Computed values

r2SCAN predicts that 1T-SiTe₂ (remark: doubtful: two programs disagree under PBEsol) has a ρλ along the c-axis of 217.1 10⁻¹⁶ Ω m².

PBEsol gives CaPtLi2 (space group P4/mmm) (on the lattice of CaPtAu2) a ρλ along the c-axis of 9.347 10⁻¹⁶ Ω m².

r2SCAN gives Ca₂RuN₂ (space group I4/mmm, No. 139) a ρλ along the c-axis of 22.93 10⁻¹⁶ Ω m².

PBEsol gives TiZrWN₃ (space group P6̄, No. 174) (on the lattice of TiNbWN3) a ρλ along the c-axis of 15.87 10⁻¹⁶ Ω m².

r2SCAN predicts that Mg₄PdAl (space group I422, No. 97) has a ρλ along the c-axis of 15.56 10⁻¹⁶ Ω m².

r2SCAN gives Nb2PtPd (space group P4/mmm) a ρλ along the c-axis of 8.253 10⁻¹⁶ Ω m².

PBEsol predicts that Pd₅In (space group R32, No. 155) (on the lattice of Ag5In) has a ρλ along the c-axis of 21.18 10⁻¹⁶ Ω m².

r2SCAN predicts that SrRu₂GeP (space group I4mm, No. 107) has a ρλ along the c-axis of 12.96 10⁻¹⁶ Ω m².

r2SCAN predicts that IrNiGe (space group P4/nmm, No. 129) has a ρλ along the c-axis of 8.856 10⁻¹⁶ Ω m².

r2SCAN predicts that LuLaC2 (space group R-3m) has a ρλ along the c-axis of 7.298 10⁻¹⁶ Ω m².

r2SCAN gives SrCuAg (space group P6̄m2, No. 187) a ρλ along the c-axis of 21.73 10⁻¹⁶ Ω m².

r2SCAN gives CaZnSi₂ (space group R3̄m, No. 166) a ρλ along the c-axis of 30.66 10⁻¹⁶ Ω m².

r2SCAN predicts that Mg₂Pd₃Sb (space group P3̄m1, No. 164) has a ρλ along the c-axis of 13.04 10⁻¹⁶ Ω m².

PBEsol predicts that SrNi2B2N (space group I4/mmm) (on the lattice of SrRh2B2N) has a ρλ along the c-axis of 15.70 10⁻¹⁶ Ω m².

r2SCAN predicts that LaPdSi (space group P6₃/mmc, No. 194) has a ρλ along the c-axis of 45.79 10⁻¹⁶ Ω m².

r2SCAN predicts that Ti₂PtNiAl₂ (space group P6̄m2, No. 187) has a ρλ along the c-axis of 4.604 10⁻¹⁶ Ω m².

PBEsol gives BaPdInZn2 (space group I4mm) (on the lattice of BaPdInSn2) a ρλ along the c-axis of 26.98 10⁻¹⁶ Ω m².

PBEsol gives YCu₂Ge₂ (space group I4/mmm, No. 139) a ρλ along the c-axis of 14.81 10⁻¹⁶ Ω m².

r2SCAN gives Zr₂VC₃ (space group I4/mmm, No. 139) (on the lattice of Zr2TiC3) a ρλ along the c-axis of 13.16 10⁻¹⁶ Ω m².

r2SCAN gives YPt₂Al₃ (space group P6/mmm, No. 191) a ρλ along the c-axis of 13.90 10⁻¹⁶ Ω m².

r2SCAN predicts that LaPd₃Au₂ (space group P6/mmm, No. 191) (on the lattice of SrPd3Au2) has a ρλ along the c-axis of 10.72 10⁻¹⁶ Ω m².

r2SCAN gives Y2HfIn3 (space group P4/mmm) (on the lattice of Sc2HfIn3) a ρλ along the c-axis of 25.46 10⁻¹⁶ Ω m².

PBEsol gives LaAgAlSi₂ (space group I4mm, No. 107) a ρλ along the c-axis of 42.18 10⁻¹⁶ Ω m².

PBEsol gives ZnAgIn (space group P4/nmm, No. 129) (on the lattice of AuAgIn) a ρλ along the c-axis of 16.41 10⁻¹⁶ Ω m².